HSE06 gives neutral Sr on the Ta site (SrTa) in 6H hexagonal perovskite Ba<sub>3</sub>SrTa<sub>2</sub>O<sub>9</sub> (30-atom host supercell, chemical potentials taken from the elemental phases) (remark: doubtful: it includes the strain energy of another functional's geometry) a formation energy of 10.32 eV.

MACE-MPA-0 (machine-learned potential) gives a neutral Te-site vacancy (VTe) (3-fold site) in InBi<sub>2</sub>Te<sub>4</sub> (No. 166) (28-atom host supercell, chemical potentials taken from the elemental phases) (remark: doubtful: it includes the strain energy of another functional's geometry) a formation energy of 1.29 eV.

PBEsol+D3(BJ) predicts that neutral Ga on the In site (GaIn) (site 4 of 5) in In<sub>5</sub>GaSe<sub>6</sub> (No. 156) (36-atom host supercell, chemical potentials taken from the elemental phases) (remark: doubtful: it includes the strain energy of another functional's geometry) has a formation energy of -0.02 eV.

OFR2 gives neutral Sb on the In site (SbIn) (next to 3 P and 1 Sb) in ordered InP<sub>0.4</sub>As<sub>0.4</sub>Sb<sub>0.2</sub> (No. 8) (30-atom host supercell, chemical potentials taken from the elemental phases) (remark: doubtful: it includes the strain energy of another functional's geometry) a formation energy of 1.82 eV.

PBEsol gives a neutral Mg vacancy (site 4 of 4) in Mg4Pt5Sn6 (Cm) (45-atom cell, from the pure elements) a formation energy of 2.37 eV.

r2SCAN predicts that a neutral Ni-site vacancy (VNi) (5-fold site) in Ni<sub>2</sub>HfGe<sub>2</sub> (No. 129) (40-atom host supercell, chemical potentials taken from the elemental phases) has a formation energy of 1.22 eV.

PET-OMAD-S (machine-learned potential) gives neutral Pb on the Se site (PbSe) (site 1 of 4) in Pb<sub>6</sub>SnSe<sub>7</sub> (No. 12) (42-atom host supercell, chemical potentials taken from the elemental phases) a formation energy of 2.26 eV.

HSE06 predicts that a neutral B-site vacancy (VB) (next to 2 B, 1 Co and 7 Fe) in Fe<sub>5</sub>Co<sub>3</sub>B<sub>4</sub> (No. 8) (36-atom host supercell, chemical potentials taken from the elemental phases) (remark: doubtful: it includes the strain energy of another functional's geometry) has a formation energy of 0.78 eV.

PBEsol predicts that neutral H in an interstitial position (H<sub>i</sub>) in CdSn<sub>5</sub>Te<sub>6</sub> (No. 12) (36-atom host supercell, chemical potentials taken from the elemental phases) has a formation energy of 0.96 eV.

r2SCAN predicts that a neutral Zn-site vacancy (VZn) (site 6 of 7) in ordered Cd<sub>0.125</sub>Zn<sub>0.875</sub>O (No. 156) (64-atom host supercell, chemical potentials taken from the elemental phases) has a formation energy of 5.98 eV.

r2SCAN gives neutral B in an interstitial position (B<sub>i</sub>) in Sr<sub>4</sub>RuFe<sub>3</sub>O<sub>12</sub> (No. 123) (40-atom host supercell, chemical potentials taken from the elemental phases) (remark: doubtful) a formation energy of 0.61 eV.

r2SCAN gives a neutral native N interstitial (N<sub>i</sub>) in V<sub>2</sub>AlN (No. 166) (28-atom host supercell, chemical potentials taken from the elemental phases) a formation energy of -1.23 eV.